Simulation summary

Formula, Symmetry, Case, Method, Remark, Result
Y2Cu2Ga, C2/c, -, PBEsol, -, density of states N(E) averaged over approximately E_F ± 0.2 eV 0.763 states/eV per atom; Voigt–Reuss–Hill shear modulus 31.38 GPa; E_Hill 83.95 GPa; ν (Hill average) 0.338; polycrystalline P-wave velocity 4.419 km/s; polycrystalline transverse sound velocity 2.188 km/s
Hf3ZrFe4, P4/mmm, "(110) surface, 11.0 Å film", HSE06, -, density of states N(E) averaged over approximately E_F ± 0.2 eV 0.480 states/eV per atom
Ca2Zn3(100) surface, Immm, 8.8 Å film, BLYP, -, density of states N(E) averaged over approximately E_F ± 0.2 eV 0.675 states/eV per atom
ScPd3Au3(10-11) surface, R-3, 11.8 Å film, r2SCAN+SOC, -, density of states N(E) averaged over approximately E_F ± 0.2 eV 0.419 states/eV per atom
WRh(110) surface, P4/mmm, 5.8 Å film, LDA, -, density of states N(E) averaged over approximately E_F ± 0.2 eV 1.125 states/eV per atom
Mg3YCu3(0001) surface, P6_3/m, 8.7 Å film, PBEsol, -, density of states N(E) averaged over approximately E_F ± 0.2 eV 0.599 states/eV per atom
La2Sb, P4/nmm, "(101) surface, 12.3 Å film", HSE03, doubtful, density of states N(E) averaged over approximately E_F ± 0.2 eV 1.020 states/eV per atom
Fe2Si, P-62m, "(10-10) surface, 22.2 Å film", r2SCAN+rVV10, -, density of states N(E) averaged over approximately E_F ± 0.2 eV 0.456 states/eV per atom; spin polarization P close to the Fermi level -53.04 %; maximum site-projected spin moment 2.763 μ_B